First-principles data

Sr₃Sn₅S₁₂ (strontium tin sulfide) (Ia3̄d, cubic) was studied in HSE06, where its calculated VBM–CBM gap equals 0.0 eV.

Fe₂CrGe (iron chromium germanide) (F4̄3m, cubic) was studied in HSE06, where its calculated VBM–CBM gap equals 0.0 eV.

Ac₂FeInO₆ (actinium iron indium oxide) (C2/m, monoclinic) was studied in HSE06, where its calculated VBM–CBM gap equals 3.5 eV.

Cs₂BaCu₂Cl₆ (cesium barium copper chloride) (C2/m, monoclinic) was studied in HSE06, where its calculated VBM–CBM gap equals 4.2 eV.

Within HSE06, PoBr (C2/m) is found to have a calculated VBM–CBM gap of 1.0 eV.

Within r2SCAN+rVV10, C₁₄H₁₉IN₂ (P1̄, triclinic) is found to have a calculated VBM–CBM gap of 3.8 eV.

Within r²SCAN, Ni₁₀ZnP₃ (nickel zinc phosphide) (P3̄m1, trigonal) is found to have a calculated VBM–CBM gap of 0.0 eV.

Within r²SCAN, ordered Sr₀.₉₃₇₅Ca₀.₀₆₂₅ (P4/mmm, tetragonal) is found to have a calculated VBM–CBM gap of 0.0 eV.

Y₃Fe₂Si₄ (yttrium iron silicide) (C2/m, monoclinic) was studied in r²SCAN, where its calculated VBM–CBM gap equals 0.0 eV.

K₂Pa₂Te₅ (potassium protactinium telluride) (Cmce, orthorhombic) was studied in HSE06, where its calculated VBM–CBM gap equals 0.5 eV.

Y₂RuGe₂ (yttrium ruthenium germanide) (P4/mbm, tetragonal) was studied in HSE06, where its calculated VBM–CBM gap equals 0.0 eV.

Within r2SCAN+rVV10, HgOsCl₅ (mercury osmium chloride) (P1̄, triclinic) is found to have a calculated VBM–CBM gap of 0.0 eV.